{"compound": "Si (silicon)", "system": "(311)-oriented surface, 13.1 Å thick hydrogen-passivated film", "method": "HSE06 hybrid DFT", "slab thickness between the outermost non-H nuclei [angstrom]": 11.84, "smallest separation between two non-hydrogen atoms [angstrom]": 2.344}
{"compound": "Sc8SiAs3Te4", "space_group": "R-3m", "method": "GGA-PBEsol", "average DOS within approximately ±0.4 eV of the Fermi level [states/eV per atom]": 0.393}